## Ba3Sb2O8 [No. 166], +2.4% biaxial (0001) strain at constant perpendicular cell length
r2SCAN meta-GGA results
energy relative to the unstrained structure: 8.382 meV atom⁻¹
average in-plane stress (tensile positive): 3.011 GPa

## InSiS3 [No. 162], biaxial ε∥ = +0.5%, (0001) plane
vdW-DF3-opt2 results
energy relative to the unstrained structure: 0.424 meV atom⁻¹
average in-plane stress (tensile positive): 0.729 GPa